crystal	symmetry	system	method	result
Cd5MgSe4Te2	P3m1	-	PBEsol	enthalpy of formation -0.59 eV/atom
Li<sub>4</sub>H<sub>16</sub>Sb<sub>3</sub>PC<sub>4</sub>O<sub>12</sub>	P1	-	HISS	calculated electronic band gap 6.03 eV
Zr<sub>8</sub>C<sub>4</sub>S	P-4m2	-	r2SCAN	density of states within about 0.4 eV of the Fermi energy 0.437 states/eV per atom
CoNiAl<sub>2</sub>	Pmma	lattice fixed to that of RhNiAl<sub>2</sub>	r2SCAN	mean nearest-neighbor separation 2.520 angstrom; mean bond length between the Co site and its 14 nearest neighbours 2.695 angstrom